| crystal | system | theory | remark | result |
|---|---|---|---|---|
| zinc-blende SiC (3C, F-43m) with 3.12% Mn substitution on the C sublattice (1.5×10²¹ dopants/cm³) | periodic array of neutral dopants, at the undoped r2SCAN lattice, site symmetry m, no spin-orbit coupling | r2SCAN meta-GGA | not checked against measurements; another form is close in energy, and other methods may prefer it | total magnetic moment per dopant 1 Bohr magnetons; Mn magnetic moment 1.18 Bohr magnetons; magnetic moment on the atoms neighboring Mn -0.11 Bohr magnetons |
| Mo_Zn-doped Zn2SnO4 (P4122) at 12.5% site fraction, 3.1×10²¹ Mo/cm³ | periodic array of neutral dopants, site beside 6 O, at the undoped r2SCAN lattice, no spin-orbit coupling | HSE06 on r²SCAN geometries | not checked against measurements; unreliable, as the coarse k-mesh may polarize the carriers falsely | total magnetic moment per dopant 2.95 Bohr magnetons; Mo magnetic moment 2.53 Bohr magnetons; magnetic moment on the atoms neighboring Mo 0.11 Bohr magnetons |
| Zn2SnO4 (P4122) with Mo on 6.25% of the Sn sites (7.7×10²⁰ cm⁻³) | periodic array of neutral dopants, at the undoped r2SCAN lattice, no spin-orbit coupling | LAK on r²SCAN geometries | not checked against measurements | total magnetic moment per dopant 2 Bohr magnetons; Mo magnetic moment 1.71 Bohr magnetons; magnetic moment on the atoms neighboring Mo 0.09 Bohr magnetons |
| diamond-cubic Si (Fd-3m) with 3.12% of its atoms replaced by Mg (1.5×10²¹ cm⁻³) | periodic array of neutral dopants, at the undoped r2SCAN lattice, no spin-orbit coupling | LAK on r²SCAN geometries | not checked against measurements; its carriers are neither clearly free nor bound | total magnetic moment per dopant 0.34 Bohr magnetons; Mg magnetic moment 0.01 Bohr magnetons; magnetic moment on the atoms neighboring Mg 0.08 Bohr magnetons |